* adsorbate-free Rh(111), surface Rh atom (bonded to 9 Rh, and to Cl of the adsorbate; level with the adsorbate-free surface's top heavy atom; one of 8 alike) beside reacted PCl3 (split into P (on Rh) and 3 × Cl (on Rh)), at a coverage of 1.01/nm²: PBEsol ΔSCF on r2SCAN+rVV10 geometries (remark: its lab check passed, but had no case like this; other products may be lower) Rh 3d5/2 binding energy (referenced to the Fermi level, calibrated to one measured line) 306.89 eV, Rh 3d5/2 CLS relative to the substrate component -0.33 eV